Calculated properties

According to r2SCAN+U, CrCa<sub>2</sub>SbO<sub>6</sub> (space group P-31c, no. 163) has a volume of 12.8 Å³/atom.
At the DFT (r2SCAN) level, GaNi<sub>2</sub>Y<sub>6</sub> (space group Immm, no. 71) shows a formation energy of -0.35 eV/atom.
According to DFT (r2SCAN), VTa<sub>2</sub>C<sub>2</sub> (space group Cmcm, no. 63) has a density of 12.56 g/cm³, a cohesive energy of 7.68 eV/atom and a states at Fermi level of 0.407 per eV per atom.
At the DFT (r2SCAN) level, Mn<sub>2</sub>CsSbS (space group I4mm, no. 107) shows a formation energy of -0.83 eV/atom.